First-principles data

Ba₂SO [Pmma], P2/m ordering, 50% unlike pairs by r2SCAN => calculated band gap E_g 1.70 eV
Pb₂OSe [P4/nmm] by r2SCAN => calculated band gap E_g 1.24 eV